Calculated properties

Formula; Symmetry; Theory; Result
Sr2ScAlSe5; Cmc21; r2SCAN+rVV10; "distance between the nearest aluminum and selenium atoms 2.33 Å; distance between the nearest scandium and selenium atoms 2.60 Å; distance between the nearest strontium and selenium atoms 3.07 Å"
C10H9BrN4S; P-1; r2SCAN+rVV10; "distance between the nearest hydrogen and nitrogen atoms 1.03 Å; distance between the nearest carbon and hydrogen atoms 1.08 Å; distance between the nearest carbon and nitrogen atoms 1.28 Å; NN N–N separation 1.36 Å; NN C–C separation 1.38 Å; distance between the nearest carbon and sulfur atoms 1.68 Å"
SnPu₃Tl₃S₈; R3̄m, no. 166; r2SCAN+rVV10; "distance between the nearest tin and sulfur atoms 2.64 Å; distance between the nearest plutonium and sulfur atoms 2.77 Å; distance between the nearest thallium and sulfur atoms 3.22 Å"
Ba2Cu5Al5; Amm2; r²SCAN; "distance between the nearest copper and aluminum atoms 2.51 Å; distance between the nearest barium and copper atoms 3.30 Å; distance between the nearest barium and aluminum atoms 3.32 Å"
Y₄NBr₂Cl₃; C2/m, no. 12; r²SCAN; "distance between the nearest yttrium and nitrogen atoms 2.33 Å; distance between the nearest yttrium and chlorine atoms 2.72 Å; distance between the nearest yttrium and bromine atoms 2.89 Å"
TcK₃O₄; Pmn2₁, no. 31; r²SCAN; "distance between the nearest technetium and oxygen atoms 1.80 Å; distance between the nearest potassium and oxygen atoms 2.58 Å"
Pd3GeBi2; Cmc21; r²SCAN; "distance between the nearest palladium and germanium atoms 2.51 Å; distance between the nearest palladium and bismuth atoms 2.78 Å"
MoBr₃Cl; C2/m, no. 12; r2SCAN+U+rVV10; "distance between the nearest molybdenum and chlorine atoms 2.48 Å; distance between the nearest molybdenum and bromine atoms 2.50 Å"
MgAg₂F₈; P2₁/c, no. 14; r²SCAN; "distance between the nearest silver and fluorine atoms 1.90 Å; distance between the nearest magnesium and fluorine atoms 1.97 Å"
AgK₂ClF₆; P1̄, no. 2; r²SCAN; "distance between the nearest chlorine and fluorine atoms 1.88 Å; distance between the nearest silver and fluorine atoms 1.92 Å; distance between the nearest potassium and fluorine atoms 2.60 Å"
GdCsS₂; P6₃/mmc, no. 194; r2SCAN+rVV10; "distance between the nearest gadolinium and sulfur atoms 2.79 Å; distance between the nearest cesium and sulfur atoms 3.46 Å"
CaCuAgSi2; I-4m2; r²SCAN; "NN Si–Si separation 2.31 Å; distance between the nearest silver and silicon atoms 2.50 Å; distance between the nearest copper and silicon atoms 2.50 Å; distance between the nearest calcium and silicon atoms 3.15 Å"